At the DFT-r2SCAN level, Cu at the (10-11)[1-210] symmetric tilt boundary in hexagonal close-packed Ru (areal solute density 1.52 atoms/nm²) (remark: this method missed its lab check) shows a ΔE<sub>seg</sub> of the lowest-energy segregation site vs. the most stable bulk Ru site (negative = favourable) of -0.54 eV.